Simulation summary

When a neutral La vacancy in LaPdAuSn2 (P-1) (30-atom cell) is calculated with PBEsol, the DOS near EF (about ±0.4 eV) is 0.467 states/eV per atom. We ran optB88-vdW on Mo substituting for V in L10 VIr (P4/mmm) (1 in 16) and found that its DOS near EF (about ±0.4 eV) is 1.032 states/eV per atom. We ran r²SCAN on Ti₂Ni₃Si₄ (P2₁/c, #14) and found that its DOS near EF (about ±0.4 eV) is 0.436 states/eV per atom. When Ru_Rh in RhPtGe₂ (Pmn2₁, #31) (on 1 of 8 sublattice sites) is calculated with r²SCAN+rVV10, the DOS near EF (about ±0.4 eV) is 0.217 states/eV per atom. We ran r²SCAN on Bi₂SbAu₃F₁₈ (Immm, #71) and found that its DOS near EF (about ±0.4 eV) is 0.207 states/eV per atom. When Hf₃Ru₄Ge (Pmmm, #47) is calculated with r²SCAN+SOC, the DOS near EF (about ±0.4 eV) is 0.228 states/eV per atom. We ran r²SCAN on Na substituting for Ca (14-fold site) in Ca5As3 (P63/mcm) (1 in 20) and found that its DOS near EF (about ±0.4 eV) is 0.225 states/eV per atom. We ran r²SCAN+rVV10 on Mg₈Pd₂Sn₃ (Cmmm, #65) and found that its DOS near EF (about ±0.4 eV) is 0.303 states/eV per atom. When FePt₂Ni (P4/mmm, #123) is calculated with r²SCAN, the DOS near EF (about ±0.4 eV) is 0.638 states/eV per atom, the spin polarisation near the Fermi level is -57.33 % and the max. atomic spin moment ms is 3.498 Bohr magnetons. When Y₆Al₂O (Fm-3m, #225) is calculated with PBEsol, the DOS near EF (about ±0.4 eV) is 0.846 states/eV per atom, the G_Hill is 42.11 GPa, the Young's modulus (Voigt–Reuss–Hill average) is 104.6 GPa, the elastic stiffness constant C11 is 115.1 GPa, the elastic stiffness constant C12 is 44.07 GPa and the elastic stiffness constant C44 is 47.19 GPa. We ran LDA on AgGa₂Al₃ (C2/m, #12) (remark: doubtful) and found that its DOS near EF (about ±0.4 eV) is 0.393 states/eV per atom. When a neutral Te-on-W antisite in NbWS3Te (Pm) (36-atom cell) is calculated with r²SCAN+SOC, the DOS near EF (about ±0.4 eV) is 0.382 states/eV per atom. When ZrAl17B36 (R-3m) is calculated with HSE06, the DOS near EF (about ±0.4 eV) is 0.091 states/eV per atom. When Y₈PSe₄S₃ (R-3m, #166) is calculated with optB88-vdW, the DOS near EF (about ±0.4 eV) is 0.387 states/eV per atom. When Co_Pd (next to 8 Pd and 4 Sc) in ScHfPd₆ (P4/mmm, #123) (on 1 of 24 sublattice sites) is calculated with PBEsol (remark: doubtful), the DOS near EF (about ±0.4 eV) is 0.383 states/eV per atom. When Hf_Ca (site 2 of 2) in CaPd₃Si₂ (Imm2, #44) (on 1 of 6 sublattice sites) is calculated with HSE06, the DOS near EF (about ±0.4 eV) is 0.320 states/eV per atom.